{"formula": "reactant complex for gas-phase oxidative addition of N2H4 to RuCl2(CO)2 to give Ru(NH2)2Cl2(CO)2", "case": "multiplicity = 1", "xc": "ωB97X-D3(BJ)", "N-N distance (bond that the reaction breaks) [Å]": 1.43, "N-N Mayer bond order (bond that the reaction breaks)": 1.06, "Ru-N distance (shorter bond that the reaction forms) [Å]": 2.14, "Ru-N Mayer bond order (shorter bond that the reaction forms)": 0.43, "Ru-N distance (longer bond that the reaction forms) [Å]": 3.03, "Ru-N Mayer bond order (longer bond that the reaction forms)": 0.03}
{"formula": "gas-phase oxidative addition Rh(hfac)(CO) + N2H4 → Rh(hfac)(NH2)2(CO)", "case": "hfac: hexafluoroacetylacetonate", "xc": "ωB97X-D3(BJ)", "N-N distance (broken bond, in the product) [Å]": 3.19, "N-N Mayer bond order (broken bond, in the product)": 0.08, "Rh-N distance (shorter new bond in the product) [Å]": 1.91, "Rh-N Mayer bond order (shorter new bond in the product)": 1.17, "Rh-N distance (longer new bond in the product) [Å]": 1.97, "Rh-N Mayer bond order (longer new bond in the product)": 1.13}
{"formula": "gas-phase oxidative addition TaHCp2 + N2H4 → TaH(NH2)2Cp2", "xc": "ωB97X-D3(BJ)", "N-N distance (broken bond, in the product) [Å]": 2.61, "N-N Mayer bond order (broken bond, in the product)": 0.00, "Ta-N distance (shorter new bond in the product) [Å]": 2.05, "Ta-N Mayer bond order (shorter new bond in the product)": 1.23, "Ta-N distance (longer new bond in the product) [Å]": 2.15, "Ta-N Mayer bond order (longer new bond in the product)": 0.95}